| Compound | Symmetry | System | Functional | Remark | Highest optical phonon frequency at Γ [cm^-1] |
|---|---|---|---|---|---|
| BaCu$_2$S$_2$ (barium copper sulfide) | I4$_1$/amd, no. 141 | -2% biaxial strain in the (001) plane | GGA-PBEsol | without LO-TO splitting | 402 |